First-principles data

According to TASK on r²SCAN geometries, Ga-substituted AlN (P63mc, Al-site dopant fraction 2.78%, dopant concentration 1.3×10²¹ cm⁻³) (periodic array of neutral dopants, at the undoped r2SCAN lattice, no spin-orbit coupling) (remark: the same calculation in HSE06 missed its lab check) has a calculated doping-induced band gap change between the host-like band edges of -0.106 eV.
At the LAK on r²SCAN geometries level, AlP (F-43m) with S on 1.56% of the P sites (3.8×10²⁰ cm⁻³) (periodic array of neutral dopants, at the undoped r2SCAN lattice, no spin-orbit coupling) (remark: the same calculation in HSE06 missed its lab check) shows a calculated doping-induced band gap change between the host-like band edges of -0.006 eV.
At the LAK on r²SCAN geometries level, cubic SrTiO3:Y (Pm-3m) with Y_Sr on 3.7% of Sr sites, 6.2×10²⁰ cm⁻³ (periodic array of neutral dopants, at the undoped r2SCAN lattice, no spin-orbit coupling) (remark: the same calculation in HSE06 missed its lab check; forms that distort the whole host were lower) shows a calculated doping-induced band gap change between the host-like band edges of 0.063 eV.
At the r2SCAN level, InGaZnO4:Y (R3m, 11.1% substitution on the Ga site, [Y] = 1.4×10²¹ cm⁻³) (crystal with Ga and Zn in separate layers, periodic array of neutral dopants, at the undoped r2SCAN lattice, no spin-orbit coupling) (remark: the same calculation in HSE06 missed its lab check) shows a calculated doping-induced band gap change between the host-like band edges of 0.114 eV.
At the TASK on r²SCAN+rVV10 geometries level, HfS2 (P-3m1) with Br on 1.04% of the S sites (3.1×10²⁰ cm⁻³) (bulk layered crystal, periodic array of neutral dopants, at the undoped r2SCAN+rVV10 lattice, no spin-orbit coupling) (remark: the same calculation in HSE06 missed its lab check) shows a calculated doping-induced band gap change between the host-like band edges of -0.010 eV.
According to LAK on r²SCAN geometries, I-doped CdTe (F-43m, 4.5×10²⁰ cm⁻³, 3.12% of Te sites substituted) (periodic array of neutral dopants, at the undoped r2SCAN+rVV10 lattice, no spin-orbit coupling) (remark: the same calculation in HSE06 missed its lab check) has a calculated doping-induced band gap change between the host-like band edges of 0.002 eV.
At the LAK on r²SCAN geometries level, Si-doped InSb (F-43m, 2.3×10²⁰ cm⁻³, 1.56% of Sb sites substituted) (periodic array of neutral dopants, at the undoped r2SCAN+rVV10 lattice, no spin-orbit coupling) (remark: the same calculation in HSE06 missed its lab check) shows a calculated doping-induced band gap change between the host-like band edges of -0.003 eV.
At the LAK on r²SCAN geometries level, P-doped ZnTe (F-43m, 2.8×10²⁰ cm⁻³, 1.56% of Te sites substituted) (periodic array of neutral dopants, at the undoped r2SCAN+rVV10 lattice, no spin-orbit coupling) (remark: the same calculation in HSE06 missed its lab check) shows a calculated doping-induced band gap change between the host-like band edges of -0.023 eV.
According to TASK on r²SCAN geometries, Mo_Ga-doped α-Ga2O3 (R-3c) at 6.25% Ga-site occupancy (2.6×10^21 cm^-3) (periodic array of neutral dopants, at the undoped r2SCAN lattice, no spin-orbit coupling) (remark: not checked against measurements; other states lie between the host-like edges) has a calculated doping-induced band gap change between the host-like band edges of 0.280 eV.
According to LAK on r²SCAN geometries, the F-43m phase of AlP with Mg-for-Al substitution at 6.25% of the Al positions (doping level 1.5×10²¹ cm⁻³) (periodic array of neutral dopants, at the undoped r2SCAN lattice, no spin-orbit coupling) (remark: the same calculation in HSE06 missed its lab check) has a calculated doping-induced band gap change between the host-like band edges of -0.038 eV.
According to TASK on r²SCAN geometries, the F-43m phase of BP with Si-for-B substitution at 3.12% of the B positions (doping level 1.3×10²¹ cm⁻³) (periodic array of neutral dopants, at the undoped r2SCAN lattice, no spin-orbit coupling) (remark: the same calculation in HSE06 missed its lab check) has a calculated doping-induced band gap change between the host-like band edges of -0.076 eV.
At the LAK on r²SCAN geometries level, Sn-doped InAs (F-43m, 5.6×10²⁰ cm⁻³, 3.12% of As sites substituted) (periodic array of neutral dopants, at the undoped r2SCAN+rVV10 lattice, no spin-orbit coupling) (remark: the same calculation in HSE06 missed its lab check) shows a calculated doping-induced band gap change between the host-like band edges of -0.129 eV.
At the TASK on r²SCAN geometries level, the P-4m2 phase of InAlP2 with tin substituted for 6.25% of its aluminum atoms (6.8×10²⁰ dopants per cm³) (ordered alloy, periodic array of neutral dopants, at the undoped r2SCAN lattice, no spin-orbit coupling) (remark: not checked against measurements; other states lie between the host-like edges; the band edge that is followed isn't the host's outermost in this method) shows a calculated doping-induced band gap change between the host-like band edges of -0.011 eV.
At the HSE06 on r²SCAN geometries level, Mo_Sn-doped Zn2SnO4 (P4122) at 25% site fraction, 3.1×10²¹ Mo/cm³ (periodic array of neutral dopants, at the undoped r2SCAN lattice, no spin-orbit coupling) (remark: not checked against measurements; other states lie between the host-like edges) shows a calculated doping-induced band gap change between the host-like band edges of 0.308 eV and a calculated energy gap between the highest occupied and lowest unoccupied bands of the doped cell on the k-point mesh of 1.601 eV.
At the r2SCAN level, Te-doped GaSb (F-43m, 2.7×10²⁰ cm⁻³, 1.56% of Sb sites substituted) (periodic array of neutral dopants, at the undoped r2SCAN+rVV10 lattice, no spin-orbit coupling) (remark: the same calculation in HSE06 missed its lab check) shows a calculated doping-induced band gap change between the host-like band edges of -0.027 eV.
At the HSE06 on r²SCAN+rVV10 geometries level, S-substituted 2H-MoSe2 (P63/mmc, 2.08% of Se replaced, N_S = 6.7×10²⁰ cm⁻³) (bulk layered crystal, periodic array of neutral dopants, at the undoped r2SCAN+rVV10 lattice, no spin-orbit coupling) (remark: this method missed its lab check) shows a calculated doping-induced band gap change between the host-like band edges of 0.003 eV.
According to r2SCAN, the F-43m phase of InAs with Sb-for-As substitution at 6.25% of the As positions (doping level 1.1×10²¹ cm⁻³) (periodic array of neutral dopants, at the undoped r2SCAN+rVV10 lattice, no spin-orbit coupling) (remark: the same calculation in HSE06 missed its lab check) has a calculated doping-induced band gap change between the host-like band edges of 0.031 eV.
According to HSE06 on r²SCAN geometries, 4H-SiC (P63mc) with Se on 1.56% of the C sites (7.6×10²⁰ cm⁻³) (periodic array of neutral dopants, site beside 4 Si (hexagonal), at the undoped r2SCAN lattice, site symmetry m, no spin-orbit coupling) (remark: not checked against measurements; another form is close in energy, and other methods may prefer it; other states lie between the host-like edges) has a calculated doping-induced band gap change between the host-like band edges of -0.041 eV and a calculated energy gap between the highest occupied and lowest unoccupied bands of the doped cell on the k-point mesh of 0.629 eV.
According to LAK on r²SCAN geometries, GaSb (F-43m) with Hg on 3.12% of the Ga sites (5.5×10²⁰ cm⁻³) (periodic array of neutral dopants, at the undoped r2SCAN+rVV10 lattice, no spin-orbit coupling) (remark: the same calculation in HSE06 missed its lab check) has a calculated doping-induced band gap change between the host-like band edges of -0.084 eV.
At the LAK on r²SCAN geometries level, I-substituted R3m InGaZnO4 (O-site fraction 1.56%, dopant density 7.7×10²⁰ cm⁻³) (crystal with Ga and Zn in separate layers, periodic array of neutral dopants, site beside 1 Ga and 3 Zn, at the undoped r2SCAN lattice, no spin-orbit coupling) (remark: the same calculation in HSE06 missed its lab check) shows a calculated doping-induced band gap change between the host-like band edges of 0.027 eV.
According to LAK on r²SCAN geometries, Ca-doped InP (F-43m, 3.1×10²⁰ cm⁻³, 1.56% of In sites substituted) (periodic array of neutral dopants, at the undoped r2SCAN+rVV10 lattice, no spin-orbit coupling) (remark: the same calculation in HSE06 missed its lab check) has a calculated doping-induced band gap change between the host-like band edges of 0.016 eV.
According to r²SCAN on r²SCAN+rVV10 geometries, Cl-substituted 2H-WS2 (P63/mmc, 2.08% of S replaced, N_Cl = 7.7×10²⁰ cm⁻³) (bulk layered crystal, periodic array of neutral dopants, at the undoped r2SCAN+rVV10 lattice, site symmetry 3m, no spin-orbit coupling) (remark: the same calculation in HSE06 missed its lab check; another form is close in energy, and other methods may prefer it) has a calculated doping-induced band gap change between the host-like band edges of -0.052 eV.
At the TASK on r²SCAN geometries level, the F-43m phase of AlP with Ge-for-Al substitution at 6.25% of the Al positions (doping level 1.5×10²¹ cm⁻³) (periodic array of neutral dopants, at the undoped r2SCAN lattice, no spin-orbit coupling) (remark: the same calculation in HSE06 missed its lab check; its carriers are neither clearly free nor bound) shows a calculated doping-induced band gap change between the host-like band edges of -0.027 eV.
According to HSE06 on r²SCAN geometries, Si (Fd-3m) with Ti on 0.781% of the Si sites (3.9×10²⁰ cm⁻³) (periodic array of neutral dopants, at the undoped r2SCAN lattice, no spin-orbit coupling) (remark: this method missed its lab check) has a calculated doping-induced band gap change between the host-like band edges of 0.015 eV.
At the LAK on r²SCAN+rVV10 geometries level, Sb-substituted 2H-WSe2 (P63/mmc, 2.08% of Se replaced, N_Sb = 6.7×10²⁰ cm⁻³) (bulk layered crystal, periodic array of neutral dopants, at the undoped r2SCAN+rVV10 lattice, no spin-orbit coupling) (remark: the same calculation in HSE06 missed its lab check) shows a calculated doping-induced band gap change between the host-like band edges of -0.050 eV.
At the TASK on r²SCAN geometries level, InGaZnO4 (R3m) with Zr on 4% of the In sites (4.9×10²⁰ cm⁻³) (crystal with Ga and Zn in separate layers, periodic array of neutral dopants, at the undoped r2SCAN lattice, no spin-orbit coupling) (remark: the same calculation in HSE06 missed its lab check) shows a calculated doping-induced band gap change between the host-like band edges of 0.013 eV.
At the HSE06 on r²SCAN geometries level, InGaZnO4:Sc (R3m, 11.1% substitution on the Ga site, [Sc] = 1.4×10²¹ cm⁻³) (crystal with Ga and Zn in separate layers, periodic array of neutral dopants, at the undoped r2SCAN lattice, no spin-orbit coupling) (remark: this method missed its lab check) shows a calculated doping-induced band gap change between the host-like band edges of 0.124 eV.
According to TASK on r²SCAN geometries, W-substituted R3m InGaZnO4 (Zn-site fraction 6.25%, dopant density 7.7×10²⁰ cm⁻³) (crystal with Ga and Zn in separate layers, periodic array of neutral dopants, at the undoped r2SCAN lattice, site symmetry 3m, no spin-orbit coupling) (remark: the same calculation in HSE06 missed its lab check) has a calculated doping-induced band gap change between the host-like band edges of -0.014 eV.
According to LAK on r²SCAN geometries, the F-43m phase of GaP with Mg-for-Ga substitution at 6.25% of the Ga positions (doping level 1.5×10²¹ cm⁻³) (periodic array of neutral dopants, at the undoped r2SCAN lattice, no spin-orbit coupling) (remark: the same calculation in HSE06 missed its lab check) has a calculated doping-induced band gap change between the host-like band edges of 0.013 eV.
According to HSE06 on r²SCAN geometries, the F-43m phase of AlP with C-for-P substitution at 6.25% of the P positions (doping level 1.5×10²¹ cm⁻³) (periodic array of neutral dopants, at the undoped r2SCAN lattice, no spin-orbit coupling) (remark: this method missed its lab check) has a calculated doping-induced band gap change between the host-like band edges of -0.058 eV.
According to LAK on r²SCAN geometries, P-4m2 Si3Ge doped with 1.5×10²¹ cm⁻³ Pb (4.17% of the Si sites) (ordered alloy, periodic array of neutral dopants, site beside 2 Si and 2 Ge, at the undoped r2SCAN lattice, site symmetry mm2, no spin-orbit coupling) (remark: the same calculation in HSE06 missed its lab check; another form is close in energy, and other methods may prefer it) has a calculated doping-induced band gap change between the host-like band edges of -0.121 eV.
According to HSE06 on r²SCAN geometries, heavily As-doped diamond (Fd-3m, doping concentration 5.5 × 10²¹ cm⁻³, 3.12% of C lattice sites) (periodic array of neutral dopants, at the undoped r2SCAN lattice, no spin-orbit coupling) (remark: this method missed its lab check) has a calculated doping-induced band gap change between the host-like band edges of -0.477 eV.